PBEsol+D3(BJ) run on As2B4PSb (Pmm2), (100) in-plane biaxial strain of +1%, no out-of-plane cell relaxation finished: strain energy per atom = 3.018 meV/atom, mean in-plane stress (negative in compression) = 3.635 GPa
HSE06 hybrid DFT run on CsSnH (P21/m) (remark: without LO-TO splitting) finished: ω_max(Γ) = 1545 1/cm
DFT-LDA run on dicalcium cuprate (Immm), +1% strain applied along the [001] axis finished: DOS near EF (about ±0.2 eV) = 0.122 states/eV per atom
PET-OMat-S+D3(BJ) (machine-learned potential) run on ordered Cs0.5Rb0.5Te (Pmc21), +1% (001) biaxial strain finished: strain energy per atom = 0.595 meV/atom, mean in-plane stress (negative in compression) = 0.223 GPa
r2SCAN meta-GGA run on magnesium telluride (Fm-3m), +1.5% (001) biaxial strain finished: density = 4.703 g/cm3, mean nearest-neighbour (NN) spacing = 2.947 angstrom, shortest Mg nearest-neighbour distance = 2.947 angstrom, longest center-to-vertex distance in the Mg coordination polyhedron = 3.017 angstrom, lattice strain Δd/d0 of the (001) planes = -0.856 % [lab value: unstrained MgTe (phase not stated): density 3.86 g/cm³]
DFT (PBEsol) run on CsH2I4Rb (I422) finished: frequency of the lowest Γ-point optical mode (negative values denote imaginary frequencies) = 19.62 1/cm, mean high-frequency relative permittivity = 3.437, static refractive index n(0) averaged over directions = 1.854, optical birefringence (extraordinary minus ordinary) = -0.266
HSE06 hybrid DFT run on intermetallic ZrAuLi (I4mm) finished: calculated band gap = 0.00 eV
DFT (PBEsol) run on dinickel boride (P63/mmc), lattice parameters set to Pt2B values finished: DOS near EF (about ±0.2 eV) = 0.734 states/eV per atom